DFT results

Within LAK on r²SCAN geometries, an In atom (bonded to 5 O at 2.11 to 2.18 Å) in low-density a-InGaZnO4 model with ρ = 5.24 g·cm⁻³ (pristine structure from quench run 8) (remark: such values missed their lab check, which had only other elements; a learned potential made the glass) is found to have a ¹¹⁵In quadrupolar coupling constant C_Q of 248 MHz.